r²SCAN+rVV10+SOC predicts that Pt₄Au₅ (space group I4/mmm) has a near-Fermi-level density of states (DOS, window half-width ≈ 0.4 eV) of 0.679 states/eV per atom. MVS predicts that W₂Mo₂P₅As₃ (space group Cm) has a near-Fermi-level density of states (DOS, window half-width ≈ 0.4 eV) of 0.191 states/eV per atom. r2SCAN gives N substituting for C in Hf2CSb (space group R-3m) (1 in 7) a near-Fermi-level density of states (DOS, window half-width ≈ 0.4 eV) of 0.482 states/eV per atom. HSE06 gives Cd substituting for Zn in CuZnAs (space group F-43m) (1 in 8) a near-Fermi-level density of states (DOS, window half-width ≈ 0.4 eV) of 0.184 states/eV per atom. PBEsol predicts that Hf₄SiC₂ (space group P2₁/m) has a near-Fermi-level density of states (DOS, window half-width ≈ 0.4 eV) of 0.405 states/eV per atom. r2SCAN predicts that a neutral Cu vacancy (next to 6 Ca and 3 Mg) in CaMgCu (space group P31m) (calculated in a cell of 27 atoms) has a near-Fermi-level density of states (DOS, window half-width ≈ 0.4 eV) of 0.593 states/eV per atom. PBEsol predicts that Ca2PdNi3As4 (space group P-4m2) has a near-Fermi-level density of states (DOS, window half-width ≈ 0.4 eV) of 0.548 states/eV per atom. PBEsol gives a C-for-Se substitution in NaCl-type scandium monoselenide (1-in-16 replacement) a near-Fermi-level density of states (DOS, window half-width ≈ 0.4 eV) of 0.575 states/eV per atom. PBEsol predicts that a neutral Co vacancy in HfCoIn₅ (space group P4/mmm) (calculated in a cell of 28 atoms) has a near-Fermi-level density of states (DOS, window half-width ≈ 0.4 eV) of 0.488 states/eV per atom. rMS-RPBEl predicts that an isolated sheet of RuTlOCl₄ has a near-Fermi-level density of states (DOS, window half-width ≈ 0.4 eV) of 0.429 states/eV per atom. r2SCAN gives YSc₂Pd₄In (space group R-3m) a near-Fermi-level density of states (DOS, window half-width ≈ 0.4 eV) of 0.562 states/eV per atom. r²SCAN+SOC predicts that a neutral Mo vacancy in TiMoB₄ (space group P6/mmm) (calculated in a cell of 24 atoms) has a near-Fermi-level density of states (DOS, window half-width ≈ 0.4 eV) of 0.275 states/eV per atom. HSE06 predicts that Al substituting for Cu in Ba2CuO3 (space group Immm) (1 in 5) (remark: doubtful: the average over energy may be far from the value at the Fermi level itself, and can even change the other way) has a near-Fermi-level density of states (DOS, window half-width ≈ 0.4 eV) of 0.094 states/eV per atom. HSE06 predicts that a Fe-for-Nb substitution in Cr3Si-type triniobium aluminide (1-in-24 replacement) has a near-Fermi-level density of states (DOS, window half-width ≈ 0.4 eV) of 0.852 states/eV per atom. PBEsol predicts that an Ag-for-Au substitution in TiCo₄Au (space group F-43m) (1-in-4 replacement) (remark: doubtful) has a near-Fermi-level density of states (DOS, window half-width ≈ 0.4 eV) of 1.271 states/eV per atom, a spin polarization near EF of -59.00 %, a M_tot per cell of 17.75 Bohr magnetons and a largest atomic spin magnetic moment of 1.284 Bohr magnetons. MS-B86bl gives a Rh-for-Ti substitution in L12 TiIr₃ (1-in-8 replacement) a near-Fermi-level density of states (DOS, window half-width ≈ 0.4 eV) of 0.699 states/eV per atom.